Calculated properties

(110)-oriented Ba$_2$GeO$_2$Te$_2$ surface [P2$_1$/m, no. 11], 9.3 Å film / DFT-HSE06 / computed smallest direct gap 1.686 eV
α-BaZrP$_2$O$_8$ [C2/m, no. 12], O-site S (SO) (site 2 of 3), 1 in 32 / DFT (LDA) (remark: doubtful: it includes the strain energy of another functional's geometry) / substitution energy 2.96 eV
MoVS3Se [P3m1], Bi substituting for V (next to 6 S), 1 in 6 / r²SCAN+D3(BJ) / density of states within about 0.4 eV of the Fermi level 0.159 states/eV per atom / spin polarisation near the Fermi level 24.59 % / net spin moment of the cell 4.107 μB / largest spin moment on one atom 1.115 μB
LaScI$_2$Br$_2$ [Pm, no. 6] / rVV10 / volume 33.9 Å³/atom